* In4Sb3As (P-43m): PBEsol energy of mixing from InAs and InSb in the F-43m structure 14.84 meV/atom
* In4SbAs3 (P-43m): PBE energy of mixing from InAs and InSb in the F-43m structure 16.75 meV/atom